First-principles data

- β-Si3N4(0001) (NH2: 6.0 nm⁻², NH: 6.0 nm⁻²), band of the rock of NH2 bonded to Si (the higher in wavenumber of 2 such; 3 modes per cell) at the reacting site after the step N-H* + HfI4 → N-HfI3* + HI, computational cell 1.5 nm² in area: r²SCAN+rVV10 (remark: such values missed their lab check in r2SCAN+rVV10; the product may have lower forms) harmonic wavenumber of the band's lowest mode 883 cm-1, harmonic wavenumber of the band's highest mode 896 cm-1